formula & space group & system & functional & remark & total energy with respect to the R3-ordered phase [meV atom⁻¹] \\
\hline
GaAl$_3$O$_6$ (gallium aluminum oxide) & R$\bar{3}$ & R$\bar{3}$ ordering, 12% unlike pairs & PBEsol+D3 & doubtful: it includes the strain energy of another functional's geometry & 1.676 \\